Simulation summary

HSE06 run on SiO2 on polar Al0.25Ga0.75N surfaces, N atom (bonded to 1 Al at 1.93 Å, 1 Si at 1.97 Å and 3 Ga at 1.97 to 2.31 Å; bonded to the added Si; 3.6 Å into the Al0.25Ga0.75N from the interface at the metal face (0001) of Al0.25Ga0.75N) at a Ga dangling bond (backed by three N) with Si in place of the Ga (charge +2; 1.6 Å into the Al0.25Ga0.75N from the interface at the metal face (0001) of Al0.25Ga0.75N) in a stack (remark: one small model of the interface) finished: IAO atomic charge of nitrogen in the electronic ground state = -0.96 e
HSE06 run on Si3N4 on the polar faces of GaN, N atom (bonded to 3 Si at 1.69 to 1.83 Å; 2.6 Å from the defect's centre; 5.1 Å into the amorphous Si3N4 from the interface at the Ga face (0001) of GaN) at an N dangling bond (backed by two Si) (charge 0; spin moment 1 μB; 3.3 Å into the amorphous Si3N4 from the interface at the Ga face (0001) of GaN) in a stack (remark: one small model of the interface) finished: IAO atomic charge of nitrogen in the electronic ground state = -1.08 e